DFT results

Calculations on rhombohedral BiFeO3 (space group R3c) (-1% biaxial strain in the (11-20) plane) with mTASK yield a net spin moment of 0.00 μ_B/atom. Measurements on BiFeO3 (perovskite) find a saturation moment per atom of 0.01 μB (in a saturating field, 5 K, weak ferromagnetism of canted antiferromagnet, epitaxial film, SQUID magnetometry).
With MS1, we obtain for Ta2SrCa3O9 (space group No. 164) a m_e* of 0.64 m₀.
With TM, we obtain for Al4GaN2P3 (space group No. 119) (+1% uniaxial strain parallel to [001]) a volume per atom of 15.6 Å3/atom.
With PET-MAD-S 1.6 (machine-learned potential), we obtain for Al3AgTi (space group No. 156) a ΔE_f of -0.05 eV per atom.